First-principles data

LAK on r2SCAN geometries run on amorphous In-Ga-Zn oxide (In:Ga:Zn = 1:1:4), O atom (bonded to 1 In and 3 Zn; 3.70 Å from the defect) at interstitial H (charge +1; as a hydroxyl; nearest metals Zn at 2.4 Å, Zn at 2.4 Å, Zn at 2.5 Å, Zn at 2.7 Å and Zn at 2.8 Å) (remark: such values missed their lab check; a learned potential made the glass) finished: ¹⁷O quadrupolar coupling constant C_Q = 1.64 MHz
LAK on r2SCAN geometries run on amorphous InGaZnO4 (cooled at 270 K/ps), O atom (bonded to 1 In, 1 Ga and 1 Zn; 3.91 Å from the defect) at interstitial H (charge +1; as a hydroxyl; nearest metals Ga at 2.5 Å, In at 2.7 Å, Zn at 3.0 Å, In at 3.2 Å and Ga at 3.6 Å) (remark: such values missed their lab check; a learned potential made the glass) finished: ¹⁷O quadrupolar coupling constant C_Q = 4.26 MHz